- K2NiF4-type Ba<sub>2</sub>ZrO<sub>4</sub>: ensemble Monte Carlo (on r2SCAN's valleys corrected by HSE06) electron mobility along the field by Monte Carlo at 600 K 17 cm²/(V s), mean energy of electrons at 100 kV/cm and 600 K 0.079 eV, mean velocity of electrons over their first 50 nm at 100 kV/cm and 600 K 0.17 10⁷ cm/s, drift velocity of electrons at 100 kV/cm and 600 K 0.17 10⁷ cm/s